First-principles data

According to GGA-PBEsol, lithium hafnate (C2/m) has a V/N of 10.1 Å³/atom.

At the GGA-PBEsol level, BeCdSe2 (P-4m2) shows a V/N of 22.0 Å³/atom.

At the HSE06+D3(BJ) level, ordered ZrTe₀.₇₅Se₀.₂₅ (I4mm) shows a V/N of 21.9 Å³/atom.

According to GGA-PBEsol, TlLa₂NaTe₄ (P2/m) has a V/N of 35.1 Å³/atom.

At the MACE-MPA-0 (machine-learned potential) level, SnPt₆Ta (P4/mmm) shows a V/N of 16.3 Å³/atom.

At the HSE level, HgCa₂Ge (Fm-3m) shows a V/N of 25.8 Å³/atom.

According to r²SCAN, V4ZnC2S (P-6m2) has a V/N of 11.5 Å³/atom.

At the HISS level, ordered Ga₀.₄Al₀.₆Sb (I-4m2) shows a V/N of 28.7 Å³/atom.

According to HSE, Sc₃Y (P6₃/mmc) has a V/N of 27.3 Å³/atom.

According to MS-B86bl, Pt₂B (P4/mmm) has a V/N of 12.8 Å³/atom.

At the GAM level, Pt₂LaGe₂ (I4/mmm) shows a V/N of 20.1 Å³/atom.

At the SevenNet-l3i5 (machine-learned potential) level, V4SnTe8 (F-43m) shows a V/N of 28.3 Å³/atom.

According to LDA, GaBrI₂ (C2/m) has a V/N of 36.5 Å³/atom.

According to r²SCAN+SOC, Ga₂Mo₃ZrC₂ (P3m1) has a V/N of 14.0 Å³/atom.

At the LDA level, cubic perovskite strontium ferrate(IV) shows a V/N of 10.5 Å³/atom.

At the r²SCAN+SOC level, Al₃Cu₂Ru (P-3m1) shows a V/N of 13.0 Å³/atom.

According to CHGNet 0.3.0 (machine-learned potential), half-Heusler CuMgBi (F-43m) (at 3 GPa) has a V/N of 21.3 Å³/atom.

At the r²SCAN+SOC level, SnHgAg₂S₄ (I-42m) (uniaxially strained by -0.5% along [001]) shows a V/N of 24.6 Å³/atom.

At the BEEF-vdW level, ordered SnSe₁.₂₅Te₀.₇₅ (P3m1) shows a V/N of 30.5 Å³/atom.

According to r²SCAN+D3(BJ)-ATM, SnCs₂BrI₃ (Immm) has a V/N of 48.7 Å³/atom.

At the LDA level, HgCa₄O₅ (I4/m) shows a V/N of 13.2 Å³/atom.

According to PET-OMat-S (machine-learned potential), V₅Ge (Cmmm) has a V/N of 13.5 Å³/atom.

At the BEEF-vdW level, Pb3CdS4 (R-3m) shows a V/N of 26.0 Å³/atom.

According to PET-OMat-S (machine-learned potential), TaSi₂C₃ (Imm2) has a V/N of 11.7 Å³/atom.